Computed values

At the r2SCAN level, tetragonal Cr3V2 [I4/mmm, no. 139] (biaxially strained by -0.5% in the (110) plane) (remark: without LO-TO splitting) shows a top zone-centre optical mode of 348 1/cm.